Calculated properties

1. gaseous IF7, name: iodine heptafluoride: binary-encounter-Bethe (BEB) theory on G0W0 levels//ωB97X-D3(BJ) (remark: not checked against measurements) 15 eV total electron ionisation (EI) cross-section 0.00919 Å², 20 eV total electron ionisation (EI) cross-section 1.07 Å², 30 eV total electron ionisation (EI) cross-section 4.50 Å², 50 eV total electron ionisation (EI) cross-section 8.57 Å², 70 eV total electron ionisation (EI) cross-section 10.4 Å², 100 eV total electron ionisation (EI) cross-section 11.4 Å²